formula	system	method	remark	base-10 logarithm of the reaction probability per incident gas molecule at 300 °C, if not blocked by the layer
the reaction CH3OH* → CH3O* + H* on Mo(110) precovered with 10.7 F per nm²	1.12 nm² cell	harmonic transition-state theory on optB88-vdW//rev-vdW-DF2	the same calculation in rev-vdW-DF2 missed its lab check on clean surfaces' barriers; the layer has a lower arrangement that the search missed; the barrier may be too high, as the path starts above the reactants' lowest state; counts from the reactant's rearranged layer; the top may be too high, as its layer is in a higher form than the reactant's; any barrier to entering the layer is left out	-0.6
reaction RuCp2* → Ru(Cp)* + (Cp)* on Ru(0001) precovered with 7.5 H per nm²	simulation cell of 1.59 nm² in the surface plane	harmonic transition-state theory on RPBE//rev-vdW-DF2	DFT didn't follow the whole path; may be too fast, as any rise to the separated fragments isn't counted	-22.9
Cl–H bond scission in adsorbed HCl to give adatoms on nitrogen-precovered Rh(111) (6.0 N atoms/nm²)	simulation cell of 1.01 nm² in the surface plane	harmonic transition-state theory on rev-vdW-DF2	this method missed its lab check on clean surfaces' barriers; the layer has a lower arrangement that the search missed; the layer rearranges into a lower form than its reference; any barrier to entering the layer is left out	0.0